Computed values

Within PBE+D3(BJ), W<sub>3</sub>NbSe<sub>8</sub> [Pmm2, orthorhombic] (uniaxial strain ∥ [100]: +2.4%) is found to have a volume of 20.4 Å³/atom.

Within PET-OMAD-S (machine-learned potential), TaCu<sub>3</sub>Se<sub>3</sub>S [R3m, rhombohedral] (+1% (11-20) biaxial strain) is found to have a volume of 21.7 Å³/atom.